First-principles data

## isolated neutral Mo–Sn atom pair, state: lowest found, energy reference: free atoms
scalar-relativistic LDA results
remark: not checked against measurements
E_int at R = 0.8 Å: 589.6 eV
E_int at R = 0.9 Å: 362.5 eV
E_int at R = 1 Å: 232.4 eV
E_int at R = 1.1 Å: 152.7 eV
E_int at R = 1.2 Å: 101.1 eV
E_int at R = 1.3 Å: 67.07 eV

## aqueous conversion of [CeF3(H2O)3] (distorted octahedral, doublet) to [CeF3(H2O)2] (trigonal bipyramidal, doublet), balanced with H2O(l)
LC-ωPBE-D3(BJ)/SMD//B3LYP-D4 with no outer waters results
remark: not checked against measurements
ΔG°(25 °C): -5.1 kJ mol⁻¹

## electron-induced loss of a singly charged fluorine cation from gas-phase CoF₂Cl leaving neutral CoFCl and 2 free electrons
PBE0-D3(BJ)//ωB97X-D3(BJ) results
remark: not checked against measurements
thermodynamic energy threshold E_thr at 0 K: 20.43 eV

## isolated neutral Fe–Xe atom pair, lowest state identified, atoms colliding head-on, vs. initial relative kinetic energy
scalar-relativistic Hartree-Fock results
remark: not checked against measurements
minimum approach distance at an energy of 1000 eV: 0.624 Å
minimum approach distance at an energy of 3000 eV: 0.4481 Å

## SiC (P63mc), Al on C's site at the stacking fault (4,1) on (0001), 4H polytype, Zhdanov numbers counted towards the Si face, charge -1
PBEsol on rescaled r2SCAN geometries (VASP) results
remark: not checked against measurements; uncertain by about 0.005 eV from the potential step across the fault
energy change on moving the guest from a bulk cubic site on its lower-energy side of the polar fault to the site nearest the fault plane (negative if bound): -0.052 eV
energy change on moving the guest from a bulk cubic site on its lower-energy side of the polar fault to the lowest-energy site near the fault (negative if bound): -0.145 eV

## O interstitial in amorphous InGaZnO₄ (cooling rate 3 K/ps), at a site where it rests at charge 0 as a peroxide ion, with O bonded to Ga at 2.04 Å, Zn at 2.13 Å, In at 2.27 Å, and O bonded to In at 2.16 Å, In at 2.20 Å, Fermi level at the conduction band minimum, against ½O2
HSE06 (relaxed in HSE06) results
remark: a learned potential made the glass; not checked against measurements, and a related check on crystals missed; one site in one model
E_f (q = -1): 0.43 eV
E_f (q = -2): -0.93 eV

## wurtzite AlN co-doped with Be (12.5% of cation sites) and Ti (12.5% of cation sites), 0 GPa, Al₃₆Be₆Ti₆N₄₈ quasirandom supercell, single configuration, one polar domain
LDA results
remark: the same calculation in r2SCAN+rVV10 missed its lab check
piezoelectric modulus d33: 14.2 pm/V
piezoelectric modulus d31: -5.0 pm/V
piezoelectric modulus d15: -2.2 pm/V
piezoelectric strain coefficient d33,f of a laterally clamped film, along c: 9.31 pm/V

## Al(hfac)(CH3) adsorbed on Ru(0001), hfac: hexafluoroacetylacetonate
rev-vdW-DF2 results
adsorbate net charge from Bader charge analysis: -0.44 e
change in work function due to adsorption of one adsorbate per 1.59 nm²: 0.03 eV
highest harmonic wavenumber of the adsorbate: 3051 1/cm

## the reaction CHCHO* + O* → CHCO* + OH* on W(110)
harmonic transition-state theory on r2SCAN+rVV10//rev-vdW-DF2 results
remark: the same calculation in rev-vdW-DF2 missed its lab check on barriers
log10 of the forward rate constant in s⁻¹ at 200 °C, per site at unit coverages: -9.4
log10 of the forward rate constant in s⁻¹ at 300 °C, per site at unit coverages: -5.5
log10 of the forward rate constant in s⁻¹ at 400 °C, per site at unit coverages: -2.7
log10 of the reverse rate coefficient in s⁻¹ per surface site at 300 °C, for unit coverages of the reacting species: 0.7

## otherwise H-passivated Si(001)-2×1 surface with non-rebonded SB steps, reaction Br* + H* → HBr(g) (recombinative desorption) at two neighbouring atoms of a step's edge (Si-Br and Ge-H), 4.73 nm² surface cell
rev-vdW-DF2//r2SCAN+rVV10 results
remark: not checked against measurements; a state with two lone dangling bonds may have a lower, spin-polarized form; its electronic state is in doubt
energy change of reaction, final state = separated products: 2.79 eV

## amorphous Ga-Zn-O with Ga:Zn = 5:1, Ga atom (bonded to 5 O; 3.82 Å from the defect) at interstitial H (charge -1; as a hydroxyl; nearest metals Ga at 2.4 Å, Ga at 2.4 Å, Zn at 2.9 Å, Ga at 2.9 Å and Ga at 3.3 Å)
LAK on r2SCAN geometries results
remark: such values missed their lab check; a learned potential made the glass; metals trap two of the electrons, and in HSE06 such forms are almost never as stable as charge +1
⁷¹Ga QCC (C_Q): 10.3 MHz

## two H at a single O vacancy site in amorphous In Ga Zn oxide with In, Ga and Zn in the atomic ratio 2:1:2
HSE results
remark: a learned potential made the glass; not checked against measurements; the RPA puts such levels lower in energy
standard deviation of the (+2/0) charge transition level over sites: 0.10 eV
σ of ε(+2/0) over sites, after any downhill hop at each charge: 0.16 eV